Simulation summary

[DFT-HSE06] Sr5Ge2Sb (space group Fmmm), neutral Sb-on-Ge antisite, 32-atom cell: density of states within about 0.4 eV of the Fermi level = 0.279 states/eV per atom
[DFT-PBEsol] B4 Nb1 Ti2 (space group Immm), tin incorporated on the niobium sublattice, 1 in every 5 substituted: density of states within about 0.4 eV of the Fermi level = 0.296 states/eV per atom
[DFT-PBEsol] Ge3 In2 N8 Zn3 (space group Cmm2), neutral antisite zinc on the germanium sublattice (site 1 of 2), periodic cell with 32 atoms: density of states within about 0.4 eV of the Fermi level = 0.229 states/eV per atom
[OFR2] Ba4 Ca2 Sr1 (space group R-3m), tantalum incorporated on the calcium sublattice, 12.5% Ta substitution: density of states within about 0.4 eV of the Fermi level = 1.480 states/eV per atom
[N12] Au2 Pd1 Zn5 (space group C2/m), nickel incorporated on the palladium sublattice, 1 in every 4 substituted: density of states within about 0.4 eV of the Fermi level = 0.241 states/eV per atom
[DFT-r2SCAN] Au7 In2 Mn1 Sb2 (space group I4/mmm), neutral antisite antimony on the indium sublattice, periodic cell with 24 atoms (remark: not the ground state): density of states within about 0.4 eV of the Fermi level = 0.381 states/eV per atom, spin polarisation near the Fermi level = -8.05 %, net spin moment of the cell = 9.267 μB, largest spin moment on one atom = 4.473 μB
[DFT-HSE06] C2 Cr1 Sc2 (space group C2/m), titanium incorporated on the scandium sublattice (4-fold site), 1 in every 12 substituted: density of states within about 0.4 eV of the Fermi level = 0.399 states/eV per atom
[DFT-r2SCAN] La2 Ni2 P1 Sb1 (space group P-6m2): density of states within about 0.4 eV of the Fermi level = 0.522 states/eV per atom